a SrSi7N10(010) slab [Pc] (N-terminated, with Sr, 2 Si and 2 N beneath, from the bulk band edges) was studied in r2SCAN meta-GGA, where its electron affinity (EA) equals 0.79 eV. Within r2SCAN meta-GGA, a palmierite-type barium orthovanadate(0001) slab (Ba-terminated, with 3 O beneath, from the bulk band edges) is found to have an electron affinity (EA) of 0.55 eV. The (001) surface plane of CaAl4O7 (CA2) [C2/c] (terminated by 2 O, with O beneath, from the bulk band edges) was studied in HSE06 hybrid DFT, where its electron affinity (EA) equals 2.98 eV. Within HSE06 hybrid DFT, the (10-1) surface of TeSeO [P21/m] (ending in Te over O, from the bulk band edges) is found to have an electron affinity (EA) of 3.77 eV. a beta-strontium hafnium sulfide(100) slab (terminated by 2 S, with Sr beneath, from the bulk band edges) was studied in r2SCAN meta-GGA, where its electron affinity (EA) equals 4.58 eV. Within HSE06 hybrid DFT, a Nb13CuO33(100) slab [C2/m] (terminated by half a plane of O, with Nb, O, half a plane of O, NbO, O, half a plane of O and NbO2 beneath, from the bulk band edges) is found to have an electron affinity (EA) of 3.64 eV. a PtMnF6(0001) slab [R-3] (terminated by half a plane of Mn, with 3 F beneath, from the bulk band edges) was studied in r2SCAN+U, where its electron affinity (EA) equals 6.35 eV. Within HSE06 hybrid DFT, the (0001) surface of LaIr3Si7 [R-3c] (ending in half a plane of La over 3 Si, from the bulk band edges) is found to have an electron affinity (EA) of 3.51 eV.